Mg5TeSe3S (R3m) by HSE06+D3 → enthalpy of formation -1.41 eV per atom
YMgAlGeO6 (P2_1/c) by r2SCAN → enthalpy of formation -2.98 eV per atom
La2AcAl2N3 (I4/mmm) by r2SCAN → enthalpy of formation -1.13 eV per atom
Cs2ZnInBi2 (P3m1) by r2SCAN+rVV10 → enthalpy of formation -0.35 eV per atom